Within rev-vdW-DF2, CH3CHNCH3(a) → CH3CNCH3(a) + H(a) on the Ru(10-11) facet is found to have a carbon-hydrogen distance in the activated complex (bond being broken) of 1.48 Å, a ν_imag of the transition state (magnitude, slab frozen) of 652 cm-1, a Bader charge on the adsorbate in the transition state (net) of -0.51 e and a ΔE_ZPE‡ for the forward reaction of -0.07 eV.